crystal, case, theory, remark, result
the second transition state in the aqueous cleavage of the Si-O bond of Si(OH)3-OPO(OH)2 (a cluster model of phosphosilicate glass) by water, "3 further explicit waters, in pure water, associative path; at this point: H transfer", B3LYP-D4/C-PCM, -, Si(central)–O(leaving) bond length 1.815 Å; imaginary frequency (absolute value) 559 cm-1
first transition state in the aqueous cleavage of the Si-O bond of SiF3-OB(OH)3⁻ (a cluster model of borosilicate glass) by HF2⁻, "3 further explicit waters, etchant at 1 mol/L, associative path; at this point: Si-F forms", B3LYP-D4/C-PCM, continuum solvation is poor at so high a charge, Si(central)–O(leaving) bond length 1.569 Å; imaginary frequency (absolute value) 77 cm-1; internuclear distance of the nascent Si–F bond 2.631 Å; ∠(incoming group···central atom–leaving group) 81 deg
the second intermediate in the aqueous cleavage of the Si-O bond of SiF3-OSi(OH)3 (a cluster model of SiO2) by water (helped by H3PO4), "3 further explicit waters, etchant at 1 mol/L, associative path; at this point: adduct", B3LYP-D4/C-PCM, -, Si(central)–O(leaving) bond length 1.700 Å
first transition state in the aqueous cleavage of the Si-O bond of SiF3-OSi(OSiH3)3 (a cluster model of SiO2) by acid hydrolysis with H3O⁺, "3 further explicit waters, etchant at 1 mol/L, associative path; at this point: Si-O forms", B3LYP-D4/C-PCM, -, Si(central)–O(leaving) bond length 1.603 Å; imaginary frequency (absolute value) 147 cm-1; internuclear distance of the nascent Si–O bond 2.261 Å; ∠(incoming group···central atom–leaving group) 81 deg
gas-phase reaction Si(CH3)3(OCH3) + Si(OOH)(OSiH3)3 → Si(CH3)3(OOSi(OSiH3)3) + CH3OH, second reactant: a molecular model of a hydroperoxide; surface modeled: silica, ωB97X-D3(BJ), -, "d(Si–O) of the new bond in the first product 1.70 Å; MBO of the newly formed Si–O bond in product 1 0.92; Hirshfeld charge q(Si) at the first product's reaction site 0.44 e; H-O distance (new bond, second product) 0.96 Å; H–O Mayer bond order in the second product (new bond) 0.98"
aqueous Si(OH)3-OAl(OH)3⁻, before any attack on the bond shown by the dash, B3LYP-D4/C-PCM, continuum solvation is poor at so high a charge, Si(central)–O(leaving) bond length 1.606 Å
intermediate that forms as H3PO4 cleaves the Si–O bond of an aqueous Si(OH)2F-OSiH3 cluster representing SiO2, "3 further explicit waters, etchant at 1 mol/L, associative path; at this point: adduct", B3LYP-D4/C-PCM, -, Si(central)–O(leaving) bond length 1.681 Å
first intermediate in the aqueous cleavage of the Si-O bond of Si(OH)3-OAl(OH)2(H2O) (a cluster model of a silicate of Al) by H3PO4, "3 further explicit waters, etchant at 1 mol/L, associative path; at this point: adduct", B3LYP-D4/C-PCM, -, Si(central)–O(leaving) bond length 1.620 Å
second transition state in the aqueous cleavage of the Si-O bond of Si(OSi(OH)3)2F-OSi(OH)3 (a cluster model of SiO2) by HF2⁻, "3 further explicit waters, etchant at 1 mol/L, associative path; at this point: H transfer", B3LYP-D4/C-PCM, -, Si(central)–O(leaving) bond length 1.883 Å; imaginary frequency (absolute value) 412 cm-1
second intermediate in Si–O bond cleavage of Si(OH)2F-OSi(OH)3 (SiO2 cluster model) by H3PO4 in water, "3 further explicit waters, etchant at 1 mol/L, associative path; at this point: adduct", B3LYP-D4/C-PCM, -, Si(central)–O(leaving) bond length 1.897 Å
"first TS of the aqueous SiF3-OSi(OSiH3)3 + HF reaction (Si-O bond breaking, cluster model of SiO2)", "3 further explicit waters, etchant at 1 mol/L, associative path; at this point: Si-F forms and H transfer", B3LYP-D4/C-PCM, -, Si(central)–O(leaving) bond length 1.588 Å; imaginary frequency (absolute value) 134 cm-1; internuclear distance of the nascent Si–F bond 2.416 Å; ∠(incoming group···central atom–leaving group) 81 deg
the first intermediate in the aqueous cleavage of the Si-O bond of Si(OSiH3)(OH)2-OSiH3 (a cluster model of SiO2) by HF with HCl, "3 further explicit waters, etchant at 1 mol/L, its parts already together, associative path; at this point: adduct", B3LYP-D4/C-PCM, -, Si(central)–O(leaving) bond length 1.647 Å; Si–F bond distance (new bond) 1.709 Å; angle θ between the newly formed bond and the bond to the leaving group (LG) 94 deg
the first transition state in the aqueous cleavage of the Si-O bond of Si(OH)2F-OSiH3 (a cluster model of SiO2) by two HF, "3 further explicit waters, etchant at 1 mol/L, its parts already together, associative path; at this point: Si-F forms and 4 H transfers", B3LYP-D4/C-PCM, -, Si(central)–O(leaving) bond length 1.630 Å; imaginary frequency (absolute value) 225 cm-1; internuclear distance of the nascent Si–F bond 2.169 Å; ∠(incoming group···central atom–leaving group) 83 deg
the intermediate in the aqueous cleavage of the Si-O bond of Si(OSiH3)2(CH3)-OSiH3 (a cluster model of a low-k organosilicate) by F⁻ with NH4⁺, "3 further explicit waters, etchant at 1 mol/L, its parts already together, associative path; at this point: adduct", B3LYP-D4/C-PCM, -, Si(central)–O(leaving) bond length 1.690 Å; Si–F bond distance (new bond) 1.852 Å; angle θ between the newly formed bond and the bond to the leaving group (LG) 87 deg
first intermediate in the aqueous cleavage of the Si-O bond of Si(OSiH3)2(OH)-OSiH3 (a cluster model of SiO2) by acid hydrolysis with H3O⁺, "3 further explicit waters, etchant at 1 mol/L, associative path; at this point: adduct", B3LYP-D4/C-PCM, -, Si(central)–O(leaving) bond length 1.707 Å
reactant complex (RC) for Si(OCH3)3(CH2CH2CH3) + SiF(OSiH3)3 → SiF(OCH3)2(CH2CH2CH3) + Si(OCH3)(OSiH3)3 in the gas phase, singlet; second reactant: a molecular model of a fluoride; surface modeled: silica, ωB97X-D3(BJ), -, r_Si–O (bond formed during the reaction) 3.12 Å; Mayer bond order of the new Si–O bond made by the reaction 0.00